Simulation summary

| Compound | System | Functional | Remark | Result |
|---|---|---|---|---|
| reaction Ru(C2H5)(Cp)* → Ru(C2H5)* + (Cp)* on Ru(0001) | - | harmonic transition-state theory on optB88-vdW//rev-vdW-DF2 | the same calculation in rev-vdW-DF2 missed its lab check on barriers | log10 of the forward rate constant in s⁻¹ (200 °C) 10.2; log10 of the forward rate constant in s⁻¹ (300 °C) 10.9; log10 of the forward rate constant in s⁻¹ (400 °C) 11.3; log10 of the backward rate constant in s⁻¹ (300 °C, per site at unit coverages) 4.9 |
| SiH₃SiH₂(a) → SiH₃(a) + SiH₂(a) at the Si-terminated MoSi₂(112) surface, tetragonal polymorph | - | harmonic transition-state theory on r2SCAN+rVV10//rev-vdW-DF2 | the same calculation in rev-vdW-DF2 missed its lab check on barriers | log10 of the forward rate constant in s⁻¹ (200 °C) 6.2; log10 of the forward rate constant in s⁻¹ (300 °C) 7.3; log10 of the forward rate constant in s⁻¹ (400 °C) 8.1; log10 of the backward rate constant in s⁻¹ (300 °C, per site at unit coverages) 2.3 |
| the reaction N2H4* → NH2NH* + H* on Mo(110) precovered with 1.1 PhEt per nm² | 1.75 nm² cell, PhEt: ethylbenzene | harmonic transition-state theory on RPBE//rev-vdW-DF2 | - | log10 of the forward rate constant in s⁻¹ (200 °C) 8.1; log10 of the forward rate constant in s⁻¹ (300 °C) 8.9; log10 of the forward rate constant in s⁻¹ (400 °C) 9.5; log10 of the backward rate constant in s⁻¹ (300 °C, per site at unit coverages) -2.1 |
| the reaction CH3N(CH3)CHCN(CH3)CH3* + O* → CH3N(CH2)CHCN(CH3)CH3* + OH* on Co(0001) | - | harmonic transition-state theory on optB88-vdW//rev-vdW-DF2 | the same calculation in rev-vdW-DF2 missed its lab check on barriers | log10 of the forward rate constant in s⁻¹ (200 °C, per site at unit coverages) -0.4; log10 of the forward rate constant in s⁻¹ (300 °C, per site at unit coverages) 1.9; log10 of the forward rate constant in s⁻¹ (400 °C, per site at unit coverages) 3.5; log10 of the backward rate constant in s⁻¹ (300 °C, per site at unit coverages) 3.3 |
| SiHCl* → SiCl* + H* on Ni(111) | - | harmonic transition-state theory on optB88-vdW//rev-vdW-DF2 | the same calculation in rev-vdW-DF2 missed its lab check on barriers; the saddle is mainly another motion than the bond's breaking | log10 of the forward rate constant in s⁻¹ (200 °C) 11.6; log10 of the forward rate constant in s⁻¹ (300 °C) 11.7; log10 of the forward rate constant in s⁻¹ (400 °C) 11.8; log10 of the backward rate constant in s⁻¹ (300 °C, per site at unit coverages) 6.5 |
| CH₃C(C)C* dissociation into CH₃CC* and C* on Rh(111) | - | harmonic transition-state theory on rev-vdW-DF2 | this method missed its lab check on barriers | log10 of the forward rate constant in s⁻¹ (200 °C) 2.7; log10 of the forward rate constant in s⁻¹ (300 °C) 4.6; log10 of the forward rate constant in s⁻¹ (400 °C) 6.0; log10 of the backward rate constant in s⁻¹ (300 °C, per site at unit coverages) 4.1 |
| surface reaction IrH(CO)_ads → IrH_ads + CO_ads over Ir(111) | - | harmonic transition-state theory on r2SCAN+rVV10//rev-vdW-DF2 | the same calculation in rev-vdW-DF2 missed its lab check on barriers | log10 of the forward rate constant in s⁻¹ (200 °C) 8.4; log10 of the forward rate constant in s⁻¹ (300 °C) 9.1; log10 of the forward rate constant in s⁻¹ (400 °C) 9.6; log10 of the backward rate constant in s⁻¹ (300 °C, per site at unit coverages) 10.4 |